First-principles data

* amorphous (SiO2)0.705(CaO)0.104(Na2O)0.132(MgO)0.059: r²SCAN+rVV10 (remark: a learned potential made the glass) mass density 2.46 g/cm³
* amorphous SiO2-ZrO2-Al2O3 (molar ratio 79.6:15.7:4.7): r²SCAN with HSE06's shift (remark: a learned potential made the glass) calculated Tauc-plot optical bandgap 6.086 eV, real part of the refractive index at 633 nm 1.562
* amorphous Si50B34Zr16 oxynitride with 5% N: r²SCAN with HSE06's shift (remark: a learned potential made the glass) calculated Tauc-plot optical bandgap 5.528 eV, real part of the refractive index at 633 nm 1.616
* amorphous Al40O60, native O interstitial (O_i), site average: HSE06 (remark: this method failed its lab check; a learned potential made the glass) charge-state transition level (+1/0) referenced to the VBM 0.70 eV, charge-state transition level (+1/0) under the CBM 4.77 eV, charge-state transition level (0/-1) referenced to the VBM 2.18 eV, charge-state transition level (0/-1) under the CBM 3.28 eV, charge-state transition level (-1/-2) referenced to the VBM 1.74 eV, charge-state transition level (-1/-2) under the CBM 3.72 eV
* amorphous N55Si45 (2.443 g/cm3): r²SCAN+rVV10 (remark: a learned potential made the glass; this method failed its lab check; its conductivities tend to be low) Allen-Feldman thermal conductivity at 100 K 0.402 W/m·K, Allen-Feldman thermal conductivity at 150 K 0.641 W/m·K, Allen-Feldman thermal conductivity at 200 K 0.825 W/m·K, Allen-Feldman thermal conductivity at 250 K 0.962 W/m·K, Allen-Feldman thermal conductivity at 400 K 1.20 W/m·K, Allen-Feldman thermal conductivity at 500 K 1.29 W/m·K
* amorphous Se51Ge34Te15: r²SCAN+rVV10 (remark: a learned potential made the glass; its conductivities tend to be high) k_min(300 K) in the Cahill-Pohl model 0.27 W/m·K, high-T Cahill-Watson-Pohl minimum thermal conductivity 0.28 W/m·K, vL 2.33 km/s, shear-wave velocity VS 1.27 km/s
* amorphous Si0.93Al0.07O0.59N0.92: r²SCAN+rVV10 (remark: a learned potential made the glass) dielectric constant (electronic part) 3.39, static dielectric constant 7.18
* amorphous Al0.65Si0.35O1.26N0.28: r²SCAN+rVV10 (remark: a learned potential made the glass; this method failed its lab check; its conductivities tend to be low) thermal conductivity at 300 K from Allen-Feldman theory 1.28 W/m·K, thermal diffusivity κ/(ρc) at 300 K 0.566 mm²/s
* amorphous SiO2–Al2O3–TiO2 (69.5 mol% SiO2, 19.8 mol% Al2O3, 10.8 mol% TiO2): r²SCAN+rVV10 (remark: a learned potential made the glass) site-averaged Al Born charge 2.73 e, site-averaged O Born charge -1.71 e, site-averaged Si Born charge 3.28 e, site-averaged Ti Born charge 3.71 e
* amorphous SiO2–La2O3–ZrO2 (46.2 mol% SiO2, 18.3 mol% La2O3, 35.5 mol% ZrO2): r²SCAN+rVV10 (remark: a learned potential made the glass) mass density 4.629 g/cm³, tensile modulus 84.723 GPa, mean cation coordination number 5.613, mean bond length 2.147 Å, formation energy -3.435 eV atom⁻¹
* amorphous Nb51Ta17Ti12Te20 oxide: r²SCAN+rVV10 (remark: a learned potential made the glass) mass density 5.12 g/cm³
* amorphous La18.18O63.64Si18.18, Ce on the La site (CeLa), site average: HSE06 (remark: this method failed its lab check; a learned potential made the glass; the carrier often lies away from the defect) charge-state transition level (0/-1) referenced to the VBM 5.18 eV, charge-state transition level (0/-1) under the CBM 0.65 eV
* amorphous Hf0.54Sc0.46O0.71N0.71: r²SCAN+rVV10 (remark: a learned potential made the glass) site-averaged Hf Born charge 4.70 e, site-averaged N Born charge -3.33 e, site-averaged O Born charge -2.71 e, site-averaged Sc Born charge 3.71 e
* amorphous Ge42Sb21Te37: r²SCAN with HSE06's shift (remark: a learned potential made the glass; this method failed a lab check: Tauc gap, between like materials) calculated Tauc-plot optical bandgap 0.227 eV
* amorphous Si55La26Zr19 oxynitride with 35% N: r²SCAN+rVV10 (remark: a learned potential made the glass) site-averaged La Born charge 4.13 e, site-averaged N Born charge -2.55 e, site-averaged O Born charge -2.23 e, site-averaged Si Born charge 3.26 e, site-averaged Zr Born charge 4.53 e
* amorphous As38Te62: r²SCAN+rVV10 (remark: a learned potential made the glass) vibrational specific heat (harmonic, T = 500 K) 0.229 J/(g K), vibrational specific heat (harmonic, T = 600 K) 0.230 J/(g K)